DFT results

tetragonal ordered SrCu2Sn0.5Ge1.5 (P-4m2, tetragonal) / HSE06 hybrid DFT / near-Fermi-level density of states (DOS, window half-width ≈ 0.4 eV): 0.354 states/eV per atom